{"compound": "gas-phase dissociative ionization e⁻ + InMe2(iPr-amd) → InMe(iPr-amd) + CH3⁺ + 2 e⁻", "system": "iPr-amd: N,N'-diisopropylacetamidinato", "method": "ωB97M-V//ωB97X-D3(BJ)", "remark": "not checked against measurements", "thermochemical threshold energy at 0 K [eV]": 12.58}
{"compound": "gas-phase dissociative electron attachment e⁻ + NbO(OH)(OiPr)2 → NbO(OH)(OiPr)⁻ + OiPr", "method": "r2SCAN-D4//ωB97X-D3(BJ)", "remark": "not checked against measurements", "thermochemical threshold energy at 0 K [eV]": 3.88}
{"compound": "gas-phase dissociative electron attachment e⁻ + PtCl2(PMe3) → PtCl(PMe3)⁻ + Cl", "method": "B2GP-PLYP-D3(BJ)//ωB97X-D3(BJ)", "remark": "not checked against measurements", "thermochemical threshold energy at 0 K [eV]": 0.98}
{"compound": "gas-phase dissociative electron attachment e⁻ + Co(CO)2(NO)(SMe2) → Co(CO)2(SMe2) + NO⁻", "method": "ωB97M-V//ωB97X-D3(BJ)", "remark": "not checked against measurements; spin-contaminated", "thermochemical threshold energy at 0 K [eV]": 1.58}
{"compound": "gas-phase dissociative ionization e⁻ + SeCl(OtBu) → Se(OtBu) + Cl⁺ + 2 e⁻", "method": "B2GP-PLYP-D3(BJ)//ωB97X-D3(BJ)", "remark": "not checked against measurements", "thermochemical threshold energy at 0 K [eV]": 15.44}
{"compound": "gas-phase dissociative ionization e⁻ + Pd(NH2)(acac) → Pd(acac)⁺ + NH2 + 2 e⁻", "system": "acac: acetylacetonato", "method": "B2GP-PLYP-D3(BJ)//ωB97X-D3(BJ)", "remark": "not checked against measurements", "thermochemical threshold energy at 0 K [eV]": 9.72}
{"compound": "gas-phase ion-pair formation e⁻ + PPhCl2 → PPhCl⁺ + Cl⁻ + e⁻", "method": "CCSD(T)//ωB97X-D3(BJ)", "remark": "not checked against measurements", "thermochemical threshold energy at 0 K [eV]": 7.21}
{"compound": "gas-phase dissociative ionization e⁻ + Y(NH2)(NMe2)2 → Y(NH2)(NMe2)⁺ + NMe2 + 2 e⁻", "method": "CCSD(T)//ωB97X-D3(BJ)", "remark": "not checked against measurements", "thermochemical threshold energy at 0 K [eV]": 9.00}
{"compound": "gas-phase dissociative electron attachment e⁻ + Sc(SMe)3 → Sc(SMe)2⁻ (rearranged) + SMe", "method": "r2SCAN-D4//ωB97X-D3(BJ)", "remark": "not checked against measurements", "thermochemical threshold energy at 0 K [eV]": 2.83}
{"compound": "gas-phase dissociative electron attachment e⁻ + SeMe(NEt2) → SeMe⁻ + NEt2", "method": "B2GP-PLYP-D3(BJ)//ωB97X-D3(BJ)", "remark": "not checked against measurements", "thermochemical threshold energy at 0 K [eV]": 0.34}
{"compound": "dissociative electron attachment to gas-phase In(SiCl₃)Cl₂ producing InCl₂⁻ and SiCl₃", "method": "CCSD(T)//ωB97X-D3(BJ)", "remark": "not checked against measurements", "thermochemical threshold energy at 0 K [eV]": -0.80}
{"compound": "gas-phase dissociative ionization e⁻ + SiCl(NMe2)2 → SiCl(NMe2) + NMe2⁺ (rearranged) + 2 e⁻", "method": "B2GP-PLYP-D3(BJ)//ωB97X-D3(BJ)", "remark": "not checked against measurements", "thermochemical threshold energy at 0 K [eV]": 7.70}